| crystal | space group | system | theory | result | experiment |
|---|---|---|---|---|---|
| monoclinic Mg4CdHgZn2Se8 | Pm | - | HSE12 | calculated smallest direct gap 2.154 eV | - |
| rhombohedral YInCO | R-3m | - | GGA-PBEsol | calculated smallest direct gap 0.472 eV | - |
| monoclinic SrCaLa2Ag2Te6 | Pm | - | r2SCAN0 | calculated smallest direct gap 2.466 eV | - |
| orthorhombic WMoS4 | Amm2 | - | HSE06 | calculated smallest direct gap 2.150 eV | Mo0.5W0.5S2 (alloy, P63/mmc): smallest direct gap = 1.86 eV (300 K, A exciton transition energy, exciton binding not added) |
| rhombohedral Al3SbO7 | R3m | - | DD-r2SCANH | calculated smallest direct gap 5.359 eV | - |
| rhombohedral Na4CuI5 | R-3m | - | HSE06 | calculated smallest direct gap 3.401 eV | - |
| monoclinic C10Br8 | P2_1/c | - | HSE06+D3(BJ) | calculated smallest direct gap 2.745 eV | - |
| monoclinic K2SrCd2Te4 | C2/m | -0.8% biaxial strain in the (010) plane | LDA | calculated smallest direct gap 1.113 eV | - |
| tetragonal ZrSiS4 | I4_1/amd | - | HSE06 | calculated smallest direct gap 2.707 eV; shear modulus (Hill average) 44.04 GPa; Young's modulus (Hill average) 113.3 GPa; elastic constant C11 142.9 GPa; elastic constant C12 30.63 GPa; elastic constant C13 62.64 GPa | - |
| cubic Ge3P4 | P-43m | - | revTPSS | calculated smallest direct gap 0.279 eV | - |
| rhombohedral GeSnSTe | R3m | +3.6% shear strain between [11-20] and [0001] | HSE06 | calculated smallest direct gap 0.549 eV; energy relative to the unstrained cell 2.558 meV/atom; shear stress 1.104 GPa | - |
| trigonal InGaWO6 | P-31c | - | DD-RSH-CAM | calculated smallest direct gap 5.079 eV | - |
| K2UO4 | I4/mmm | +3% biaxial strain in the (100) plane, other dimensions held | DSH | calculated smallest direct gap 6.321 eV | - |
| tetragonal CsRbCa2Sb2 | P4mm | - | HSE06 | calculated smallest direct gap 2.280 eV | - |
| C4H4N8 | P21/c | at 4 GPa | rVV10 | calculated smallest direct gap 1.985 eV | - |
| monoclinic BeAs2 | C2/c | at 8 GPa | optB88-vdW | calculated smallest direct gap 0.434 eV | - |
| CdI2-type SiS2 | - | +2.25% shear strain between [0001] and [11-20] | vdW-DF2 | calculated smallest direct gap 1.916 eV | - |
| tetragonal B2PAs | I-42d | +1.6% uniaxial strain along [001] | HSE06 | calculated smallest direct gap 2.193 eV; hole mass (harmonic mean over directions) 0.256 m_e; energy relative to the unstrained cell 2.968 meV/atom; uniaxial stress, positive in tension 4.848 GPa | - |
| rhombohedral Rb2KAg3Sb2 | R-3m | +2% biaxial strain in the (10-10) plane | GW (G₀W₀@r2SCAN) | calculated smallest direct gap 2.058 eV | - |
| triclinic C10H5ClS3 | P-1 | - | BEEF-vdW | calculated smallest direct gap 1.016 eV | - |
| monoclinic Cd5Be3S7Te | Cm | - | r2SCAN0 | calculated smallest direct gap 3.313 eV | - |
| rhombohedral CaS2C2O6F6 | R-3 | +2.4% biaxial strain in the (0001) plane, other dimensions held | evGW@r2SCAN | calculated smallest direct gap 11.35 eV | - |
| rhombohedral Cd4Mg3S2Se5 | R3m | +2.4% biaxial strain in the (11-20) plane, other dimensions held | r²SCAN | calculated smallest direct gap 0.743 eV | - |
| SnSiSSe3 | P21/m | on the lattice of SnGeSSe3 | r²SCAN | calculated smallest direct gap 1.116 eV | - |